Simulation summary

Q: What does PET-OMAD-S (machine-learned potential) give for cubic BiKN2 (Fd-3m, cubic)?
A: The shear modulus (Hill average) is 9.52 GPa, the Young's modulus (Hill average) is 26.42 GPa, the elastic constant C11 is 42.10 GPa, the elastic constant C12 is 37.51 GPa, the elastic constant C44 is 21.95 GPa and the Poisson's ratio (Hill average) is 0.387.

Task: estimate the PET-OMat-S (machine-learned potential) result for monoclinic Pb2Co2Ti3Zr (Pm, monoclinic).
Answer: shear modulus (Hill average) 42.30 GPa, Young's modulus (Hill average) 111.0 GPa, Poisson's ratio (Hill average) 0.312, longitudinal speed of sound in a polycrystal 4.261 km/s, transverse speed of sound in a polycrystal 2.228 km/s and elastic Debye temperature 279.6 K

Q: What does MACE-MPA-0 (machine-learned potential) give for K2ZrTaS6 (Fm-3m)?
A: The shear modulus (Hill average) is 24.03 GPa, the Young's modulus (Hill average) is 63.24 GPa, the elastic constant C11 is 123.3 GPa, the elastic constant C12 is 24.15 GPa, the elastic constant C44 is 14.11 GPa and the Poisson's ratio (Hill average) is 0.316.

Task: estimate the PET-OMat-S (machine-learned potential) result for Ca3MgZn2N2Sb2 (Pm).
Answer: shear modulus (Hill average) 19.69 GPa, Young's modulus (Hill average) 51.39 GPa, Poisson's ratio (Hill average) 0.305, longitudinal speed of sound in a polycrystal 4.018 km/s, transverse speed of sound in a polycrystal 2.128 km/s and elastic Debye temperature 257.1 K

Task: estimate the PET-MAD-S 1.6 (machine-learned potential) result for rhombohedral AuPd3Mg4 (R-3m, rhombohedral).
Answer: shear modulus (Hill average) 25.03 GPa, Young's modulus (Hill average) 68.70 GPa, elastic constant C11 149.4 GPa, elastic constant C12 68.73 GPa, elastic constant C13 50.94 GPa and elastic constant C33 166.3 GPa

Task: estimate the MACE-MPA-0 (machine-learned potential) result for orthorhombic TiAl2N3 (Cmmm, orthorhombic).
Answer: shear modulus (Hill average) 143.4 GPa, Young's modulus (Hill average) 358.5 GPa, Poisson's ratio (Hill average) 0.249, longitudinal speed of sound in a polycrystal 9.835 km/s, transverse speed of sound in a polycrystal 5.682 km/s and elastic Debye temperature 904.2 K

Q: What does MACE-MPA-0 (machine-learned potential) give for monoclinic MgGeAl2In2O8 (Cm, monoclinic)?
A: The shear modulus (Hill average) is 47.34 GPa, the Young's modulus (Hill average) is 126.6 GPa, the Poisson's ratio (Hill average) is 0.337, the longitudinal speed of sound in a polycrystal is 6.137 km/s, the transverse speed of sound in a polycrystal is 3.045 km/s and the elastic Debye temperature is 446.8 K.

Q: What does r2SCAN+D3(BJ) give for CO2 (P42/mnm) (at 1.5 GPa)?
A: The shear modulus (Hill average) is 7.40 GPa, the Young's modulus (Hill average) is 19.63 GPa, the elastic constant C11 is 21.08 GPa, the elastic constant C12 is 17.59 GPa and the elastic constant C13 is 16.24 GPa.
As measured, CO2 (solid, Pa-3) at ambient pressure has a Young's modulus of 13.12 GPa (80 K).